First-principles data

| compound | space group | system | method | cleavage energy [J/m²] |
|---|---|---|---|---|
| monoclinic InGa₂Te₃ | Cm | nanosheet, thickness of 2 layers | r²SCAN+D3(BJ) | 0.3 |